{"compound": "antifluorite Ca2Sn(111)", "system": "thickness t = 8.6 Å", "method": "PBEsol+D3(BJ)", "remark": "doubtful: it includes the strain energy of another functional's geometry", "γ_surf [J m⁻²]": 0.75}